{"formula": "monoclinic HfO2", "sg": "P21/c, #14", "case": "substitutional rhenium impurity at the hafnium site, ground-state structure at each charge state q", "xc": "DD-r2SCAN", "remark": "the supercell may bias an open shell's anisotropy; not checked against measurements", "dE_f/dε_∥ ((001) biaxial strain, tension positive, charge state +1, E_F = E_VBM) [meV/%]": 104, "∂E_form/∂ε for [100] uniaxial loading with free lateral relaxation, tensile strain positive, charge +1, Fermi energy at the VBM [meV/%]": 62}
{"formula": "beta-Si3N4", "case": "substitutional technetium impurity at the silicon site, ground-state structure at each charge state q", "xc": "r2SCAN", "remark": "the supercell may bias an open shell's anisotropy; not checked against measurements", "dE_f/dε_∥ ((001) biaxial strain, tension positive, charge state +1, E_F = E_VBM) [meV/%]": -137, "minimum ∂E_form/∂ε over orientations, uniaxial tension along [100] with lateral relaxation, charge state +1, Fermi level at E_v [meV/%]": -91, "maximum strain derivative of the defect formation energy over orientations, uniaxial tension along [100], charge state +1, Fermi level at the VBM [meV/%]": 3}
{"formula": "β-Ga2O3", "case": "substitutional nickel impurity at the gallium site, ground-state structure at each charge state q", "xc": "DD-r2SCAN", "remark": "the supercell may bias an open shell's anisotropy; not checked against measurements", "strain derivative of the formation energy in charge state 0 under tensile biaxial strain in the (001) plane [meV/%]": 45, "slope of defect formation energy vs. axial tensile strain, uniaxial stress in the [100] direction, q = 0 [meV/%]": 35}
{"formula": "alpha-Al2O3", "sg": "R-3c", "case": "Na on Al's site, in its lowest form at each charge", "xc": "HSEsol", "remark": "the supercell may bias an open shell's anisotropy; not checked against measurements", "strain derivative of the formation energy in charge state 0 under tensile biaxial strain in the (001) plane [meV/%]": -206, "strain derivative of the defect formation energy for uniaxial stress along [100] (tensile strain positive), charge state 0, minimum over defect orientations [meV/%]": -89, "strain derivative of the defect formation energy for uniaxial stress along [100] (tensile strain positive), charge state 0, maximum over defect orientations [meV/%]": -43}